First-principles data

Formula  Space group  System  Theory  Remark  Result
CoNi4Al5  P4/mmm  -  PET-OMat-S (machine-learned potential)  -  cell volume per atom 11.9 A^3/atom
AgLiPd$_{2}$Zr$_{2}$  Amm2  -  MACE-MPA-0 (machine-learned potential)  -  cell volume per atom 18.1 A^3/atom
cubic Pt$_{3}$Zr  -  +1.5% (001) biaxial strain  MS-B86bl  -  computed band gap 0.00 eV
Mg$_{4}$OSb$_{2}$  I4/mmm  -  TPSS  -  computed band gap 0.27 eV
Ag$_{3}$Cu$_{2}$  Fmmm  -  HSE06  -  cell volume per atom 15.5 A^3/atom
Lu4HfZrN6  C2/m  -  SevenNet-l3i5 (machine-learned potential)  -  speed of sound (shear waves, polycrystal) 3.289 km s⁻¹; θ$_{D}$^el 465.3 K
A15 PtV$_{3}$  -  +0.8% (001) biaxial strain  HSE06  without LO-TO splitting  highest optical phonon frequency at Γ 284 1/cm
Zr2TaC3  Immm  -  PBEsol  -  λ$_{ep}$ 0.469; electronic mean free path ℓ at 300 K 7.662 nm